We ran PBEsol on HSE06 geometries on the (Mg_Al + Zn_Al) complex in wurtzite AlN (space group P6₃mc) (charge +1, spin 3/2, about C1 symmetry, nucleus: N with 2 Al at 1.87 Å, 1 Zn at 2.00 Å and 1 Mg at 2.04 Å, 3.31 Å from the atom with the most spin) (remark: the ground state is unsure) and found that its ¹⁴N Fermi contact hyperfine constant is 3.16 MHz, its nitrogen-14 anisotropic hyperfine parameter (A∥ − a)/2 is 5.69 MHz, its CQ(¹⁴N) is 2.98 MHz and its atomic spin population (Voronoi partitioning) is 0.463 electrons.

We ran HSE06 on the (C_B + V_B) complex in cubic BN (space group F-43m) (charge +1, spin 3/2, about Cs symmetry, nucleus: N with 3 B at 1.52 to 1.53 Å, 2.81 Å from the atom with the most spin, mean of 2 alike) and found that its ¹⁴N Fermi contact hyperfine constant is 16.7 MHz, its nitrogen-14 anisotropic hyperfine parameter (A∥ − a)/2 is 11.6 MHz, its CQ(¹⁴N) is 2.63 MHz, its electric field gradient asymmetry parameter is 0.03, its atomic spin population (Voronoi partitioning) is 0.659 electrons and its PAW-sphere s spin population of the atom is 0.026 electrons.